{"formula": "SiH2I2 on the bare (110) surface of rutile TiO2", "case": "coverage 0.87 per nm², reacted: split into SiH2I (on O and Ti) and I (on Ti), 1 I-Si bond opened", "xc": "HSE06-D3//r2SCAN+rVV10", "remark": "not checked against measurements; depends on the slab's thickness; other products may be lower", "E_ads for reactive adsorption from the gas phase (negative if exothermic) [eV]": -2.66}
{"formula": "reaction Ru(EtCp)(dmpd)* → Ru(dmpd)* + (EtCp)* on Ru(0001) precovered with 7.5 CO per nm²", "case": "1.59 nm² cell, dmpd: 2,4-dimethylpentadienyl", "xc": "harmonic transition-state theory on r2SCAN+rVV10//rev-vdW-DF2", "remark": "the same calculation in rev-vdW-DF2 missed its lab check on clean surfaces' barriers; a lower path may have been missed; the saddle is mainly another motion than the bond's breaking; may be too fast, as any rise to the separated fragments isn't counted", "base-10 logarithm of the forward reaction rate constant in s⁻¹ at 200 °C": 3.1, "base-10 logarithm of the forward reaction rate constant in s⁻¹ at 300 °C": 4.8, "base-10 logarithm of the forward reaction rate constant in s⁻¹ at 400 °C": 6.0}
{"formula": "hexagonal gallium(III) nitride", "case": "F interstitial defect adjacent to In substituting for Ga, charge 0, spin 1/2, about C1 symmetry, nucleus: Ga with 4 N at 1.91 to 1.94 Å, 1.91 Å from the atom with the most spin", "xc": "HSE", "remark": "this charge is never the stable one; the isotropic part lacks core polarization", "principal value of A(⁶⁹Ga) closest to zero [MHz]": -89.2, "middle principal value of A(⁶⁹Ga) by magnitude [MHz]": -99.2, "largest-magnitude principal value of the ⁶⁹Ga hyperfine tensor [MHz]": -104}
{"formula": "hafnium dioxide", "sg": "Pca21", "case": "Si substituting for Hf adjacent to C substituting for O, charge +1, at a 4-fold site of O, C1 symmetry, local vibrational mode: the highest of 4, an asymmetric O-C-Si stretch", "xc": "r²SCAN", "remark": "its lab check passed, but had no case like this", "ω_harm [cm⁻¹]": 983, "harmonic frequency with ¹³C substituted for ¹²C at the defect C atom [cm⁻¹]": 959, "harmonic frequency with the defect's ²⁸Si replaced by ³⁰Si [cm⁻¹]": 979, "harmonic vibrational frequency with ¹⁸O substituted for ¹⁶O at an O site 1.44 Å from the defect C atom [cm⁻¹]": 972}